First-principles data

[PET-MAD-S 1.6 (machine-learned potential)] ScTiGeN [P3̄m1]: shear modulus (Hill average) = 101.7 GPa, Young's modulus (Hill average) = 244.9 GPa, elastic constant C11 = 241.2 GPa, elastic constant C12 = 71.25 GPa, elastic constant C13 = 85.28 GPa, elastic constant C33 = 279.7 GPa
[SevenNet-0 (machine-learned potential)] Ba₆Pt₅O₁₅ [R32]: shear modulus (Hill average) = 27.39 GPa, Young's modulus (Hill average) = 73.73 GPa, elastic constant C11 = 112.7 GPa, elastic constant C12 = 56.80 GPa, elastic constant C13 = 50.98 GPa, elastic constant C33 = 190.1 GPa
[MACE-MPA-0 (machine-learned potential)] Sc₄AlSiNO₈ [P2₁/c]: shear modulus (Hill average) = 66.08 GPa, Young's modulus (Hill average) = 171.9 GPa, Poisson's ratio (Hill average) = 0.301, longitudinal speed of sound in a polycrystal = 8.082 km/s, transverse speed of sound in a polycrystal = 4.313 km/s, elastic Debye temperature = 631.1 K
[SevenNet-l3i5 (machine-learned potential)] Na4K2I5Cl [C2/m]: shear modulus (Hill average) = 5.63 GPa, Young's modulus (Hill average) = 14.79 GPa, Poisson's ratio (Hill average) = 0.312, longitudinal speed of sound in a polycrystal = 2.550 km/s, transverse speed of sound in a polycrystal = 1.332 km/s, elastic Debye temperature = 133.6 K